Simulation summary

## hexagonal MoP in P-6m2, #187, freestanding (0001) thin film (t = 0.8 nm), 5 atomic layers, both faces Mo-terminated, with 5.5 N atoms/nm² adsorbed in an ordered layer on the top face, 300 K, current along [11-20]
PBEsol + non-self-consistent spin-orbit coupling on rescaled r²SCAN geometries results
remark: not checked against measurements; for the clean film: functionals differ widely on its moments
ballistic conductance normalized to the clean-film value in the same crystallographic direction: 0.424

## gaseous ReO2Br, name: bromodioxorhenium
r²SCAN-D4//ωB97X-D3(BJ) results
ΔE_elec(triplet − singlet): 0.25 eV

## cubic BAs in F-43m, #216, point defect P_B, charge +1, 1 unpaired electron, no free-carrier scattering, 1e20 defects/cm³
HSE06 (partly with r²SCAN force constants) + T-matrix and Boltzmann transport results
remark: the same calculation in r2SCAN missed its lab check on dopants that give free carriers; leaves out scattering by the defect's spin or reorientation; rough, as its electronic state depends on the k-points
mode-averaged phonon-defect scattering rate at 1.5 THz with only the interatomic force constants (IFCs) perturbed: 5.6 ns⁻¹
mode-averaged phonon-defect scattering rate at 2 THz with only the interatomic force constants (IFCs) perturbed: 50 ns⁻¹
mode-averaged phonon-defect scattering rate at 3 THz with only the interatomic force constants (IFCs) perturbed: 150 ns⁻¹
mode-averaged phonon-defect scattering rate at 4 THz with only the interatomic force constants (IFCs) perturbed: 78 ns⁻¹
mode-averaged phonon-defect scattering rate at 6 THz with only the interatomic force constants (IFCs) perturbed: 56 ns⁻¹
mode-averaged phonon-defect scattering rate at 8 THz with only the interatomic force constants (IFCs) perturbed: 54 ns⁻¹

## tetragonal rutile SnO2, point defect V_Sn, charge -2, spin 1, about Ci symmetry, nucleus: O with 2 Sn at 2.07 to 2.10 Å, with the most spin, mean of 2 alike
HSE06 results
remark: this charge is never the stable one
smallest-magnitude principal value of the ¹⁷O hyperfine tensor: 40.6 MHz
oxygen-17 hyperfine interaction tensor eigenvalue with the middle absolute value: 42.5 MHz
principal component of A(¹⁷O) with the largest absolute value: -159 MHz
core contribution to the ¹⁷O Fermi contact term: 57.4 MHz

## gas-phase reaction AlH2(NMe2) → AlH3 + MeN=CH2
CCSD(T)//PBE0-D3(BJ) results
remark: not checked against measurements; the saddle lies below the separated products
single-step barrier height in enthalpy at 298 K: 163.3 kJ/mol

## free-standing (110)-cut membrane of rutile-structured TiO2 (P42/mnm) comprising 4 cationic layers, 2×1 cell, with 2 NH3 taken up on each face per 38 Å² cell
r²SCAN+rVV10 results
remark: not checked against measurements
percentage change from bulk in the separation of cation layers 1 and 2 (labelled from the surface inwards, mean of upper and lower faces): 0.1 %
percentage change from bulk in the separation of cation layers 2 and 3 (labelled from the surface inwards, mean of upper and lower faces): 2.2 %

## glassy InGaZnO4, In atom (with a share of the trapped electrons; neighbours O at 2.24, 2.32, 2.33 and 2.45 Å; nearest metal Ga at 3.06 Å; 3.96 Å from the defect) at an O vacancy holding one H (charge -1; as H on metal; the missing O was bonded to 2 In and 1 Ga; nearest metals Ga at 2.1 Å, Ga at 2.3 Å, In at 2.6 Å, In at 2.8 Å and In at 3.5 Å)
LAK on r²SCAN geometries results
remark: such values missed their lab check, which had only other elements; a learned potential made the glass; it may ionize in a larger cell; metals trap two of the electrons, and in HSE06 such forms are almost never as stable as charge +1
¹¹⁵In C_Q: -161 MHz
EFG tensor asymmetry: 0.28

## amorphous Al2O3 with 7.2 OH per nm², reaction Ru(tmm)(CO)3 → Ru(tmm)(CO)2* + CO (Ru(tmm)(CO)3 = tricarbonyl(trimethylenemethane)ruthenium) at a full inhibitor layer of (dimethylamino)trimethylsilane (bound by SiMe3(NMe2) + H* → SiC3H9* + C2H7N; 2.7 per nm²), 1.11 nm² cell
rev-vdW-DF2//r²SCAN+rVV10 results
remark: not checked against measurements; a higher saddle may lie on the way; from a constrained structure, not a true saddle; one patch of a glass that a learned potential made; the slab has a lower form
transition-state energy referenced to the reactants at infinite separation: 2.87 eV
activation barrier from the adsorbed state: 3.45 eV
shift of the transition-state energy by the inhibitor, inhibited less uninhibited surface, each at its best site: 2.00 eV

## Si in Fd-3m, #227, ordered substitutional alloy with Se occupying 1/16 of the Si sites, neutral Si15Se cell of symmetry F-43m, in shear on (111) along [11-2], other stresses relaxed
r2SCAN results
strain energy at 21% shear strain: 75.8 meV/atom
strain energy at 24.5% shear strain: 100.9 meV/atom
strain energy at 28% shear strain: 129.4 meV/atom
strain energy at 31.5% shear strain: 161.0 meV/atom
strain energy at 35% shear strain: 194.4 meV/atom
strain energy at 36.8% shear strain: 211.0 meV/atom

## tetragonal YCu2Sn2 in P4/nmm, #129, r2SCAN structure
PBEsol results
ballistic-limit conductance per cross-sectional area, current crossing the (001) plane: 0.385 ×10¹⁵ S/m²
ballistic-limit conductance per cross-sectional area, current crossing the (100) plane: 0.492 ×10¹⁵ S/m²
ballistic-limit conductance per cross-sectional area, current crossing the (110) plane: 0.473 ×10¹⁵ S/m²
ballistic-limit conductance per cross-sectional area, current crossing the (101) plane: 0.493 ×10¹⁵ S/m²
ballistic-limit conductance per cross-sectional area, current crossing the (111) plane: 0.474 ×10¹⁵ S/m²

## gaseous MgCp2, name: bis(cyclopentadienyl)magnesium
ωB97M-V//ωB97X-D3(BJ) results
cation energy change on optimisation from the neutral molecule's geometry: -0.17 eV

## Te-substitutional Ti in freestanding ML 2H-MoTe2
HSE06 results
charge state with the lowest formation energy at midgap E_F: 0.00 e
highest stable charge state: 1 e
most negative stable charge state: -1 e

## Si32P4O74 model of phosphosilicate glass with one phosphorus atom per eight silicon atoms, reaction Si-O + HBr → Si-Br + H-O of one molecule with one Si-O bond, at one 1.63 Å bond picked for a low transition state, with the attacked Si bonded to 4 O, and the leaving O to 2 Si at an angle of 126° to the bond
r²SCAN on r²SCAN+rVV10 geometries results
remark: not checked against measurements; the glass is a bond-switching model
E(pre-reaction complex) − E(empty glass) − E(free molecule): -0.06 eV

## fluorinated hexagonal wurtzite (P6_3mc) ZnO(10-10) with 11.9 F/nm², reaction Zn(PMe3)* + PMe3(g) → Zn(PMe3)2* at a top Zn atom (originally bonded to 4 F and 1 O), 1.34 nm² cell
r²SCAN+rVV10 results
remark: not checked against measurements; a state may be metastable; the surface is metastable, as it has a lower form
ligand uptake energy (negative = exothermic): -1.60 eV

## wurtzite CdSe in P63mc, #186, point defect Ga_Cd
r²SCAN+rVV10 results
Bader charge of the Ga atom in charge state +1: 1.13 e

## adsorbate-free Ru (0001) facet, Ru atom (bonded to 8 C, and to 3 Ru of the surface) of intact adsorbed (benzene)(1,3-cyclohexadiene)ruthenium, coverage 0.99 per nm²
RPBE ΔSCF on r²SCAN+rVV10 geometries results
remark: its lab check passed, but had no case like this; partly dissociated, with a bond stretched by over 18%; at best metastable, as a reacted form is lower; less sure for a transition metal in a compound
binding energy E_b of the ruthenium 3d5/2 level with respect to the Fermi energy after calibration to one experimental line: 280.03 eV
Ru 3d5/2 relative binding energy (substrate line set to zero): 0.03 eV

## zircon-type HfSiO4, point defect V_Si, net spin 1 μB at charge -1 and 2 μB at charge -2, in a metastable form at charge -2
DD-r²SCAN results
remark: one charge is never the lowest (negative U); such values missed their lab check
E_em^vert (e⁻ capture, initial q = -1): 0.68 eV
vertical absorption energy for exciting an electron from the defect at charge -2 to the conduction band: 2.97 eV
vertical PL energy, valence band hole captured by the defect at q = -2: 5.61 eV
vertical optical ionization energy, hole to the valence band, initial charge state -1: 7.91 eV

## α-cristobalite SiO2(101) with 4.9 single silanols per nm², intact adsorbed Sn(OMe)4, coverage 0.61 per nm²
r²SCAN on r²SCAN+rVV10 geometries results
adsorbate-induced vacuum level shift relative to the adsorbate-free surface: -0.25 eV

## reaction [RuF(H2O)5]²⁺(aq) + F⁻(aq) ⇌ [RuF2(H2O)4]⁺(aq) + H2O
r²SCAN-D4/SMD//B3LYP-D4 with no outer waters results
remark: the same calculation in ωB97M-V/SMD missed its lab check; the method's mean absolute error on like measurements is 8.8 log units
base-10 logarithm of the binding constant K at 25 °C: 19.9

## dissociation of adsorbed Ti(CH3)(NH3)Cl3 into adsorbed Ti(CH3)(NH2)Cl3 and H on the N/Ti-terminated TiN(100) surface
rev-vdW-DF2 results
remark: this method missed its lab check
activation barrier relative to the adsorbed reactant: 1.41 eV

## amorphous indium gallium zinc oxide with an atomic ratio of In:Ga:Zn = 3:1:1, In atom (bonded to 6 O; to 7 O without the defect; 2.66 Å from the defect) at an O vacancy (charge +2; the missing O was bonded to 2 In, 1 Ga and 1 Zn; nearest metals Zn at 2.1 Å, In at 2.4 Å, Ga at 2.5 Å, In at 2.7 Å and Zn at 3.3 Å)
LAK on r²SCAN geometries results
remark: such values missed their lab check, which had only other elements; a learned potential made the glass; includes a lasting rearrangement of the glass
¹¹⁵In C_Q: -374 MHz

## a-HfO2-coated a-InGaZn4O7, Ga atom (bonded to 3 O at 1.86 to 1.90 Å and 1 N at 1.96 Å; bonded to the added N; 0.3 Å into the amorphous InGaZn4O7 from the interface) at an O vacancy with added NH (charge +4; 0.4 Å into the amorphous InGaZn4O7 from the interface) in a stack
HSE06 results
remark: one small model of the interface; includes a wider rearrangement of the stack; atoms move off their sites; the passivant doesn't stay bonded at the defect
IAO atomic charge of gallium in the electronic ground state: 0.91 e

## RuAl(110) (clean surface), surface Ru atom (bonded to 6 Al and 4 Ru, and to Ti of the adsorbate; 0.1 Å below the adsorbate-free surface's top heavy atom) beside intact adsorbed TiBr4, coverage 1.00 per nm²
RPBE ΔSCF on r²SCAN+rVV10 geometries results
remark: its lab check passed, but had no case like this; partly dissociated, with a bond stretched by over 18%; its calibration, in a metal, may not carry over; at best metastable, as a reacted form is lower
binding energy E_b of the ruthenium 3d5/2 level with respect to the Fermi energy after calibration to one experimental line: 279.19 eV

## aqueous oxidation of the Si-Si bond of SiF-Si across the dimer of a nine-atom cage cut from Si(100) and capped with H (a cluster model of silicon) by peracetic acid, 3 further explicit waters, etchant at 1 mol/L, multistep oxidation
r²SCAN-D4/SMD//B3LYP-D4 results
remark: this method missed its lab check; the change with temperature is unreliable
log10 of the Eyring rate constant per bond (s⁻¹) at 80 °C and 1 M etchant: 2.7